HSE06 predicts that a near-interface interstitial O atom in the Al₂O₃-on-Al₀.₂₅Ga₀.₇₅N(0001) stack (0.5 Å into the Al0.25Ga0.75N from interface 1, the Ga face, (0001), of Al0.25Ga0.75N against Al2O3, bonded to 1 Al + 3 Ga at charge +2, bonded to 1 Al + 2 Ga at charge -2) (remark: one site in one model; its depth differs with its charge) has a net spin moment (charge state -1) of 1 μB, a length of the O atom's shortest bond, to Ga (charge state -1) of 1.800 Å, an intrinsic atomic orbital (IAO) charge of the O atom (charge state -1) of -0.77 e and a largest Hirshfeld spin of one atom, on N (charge state -1) of 0.69 μB.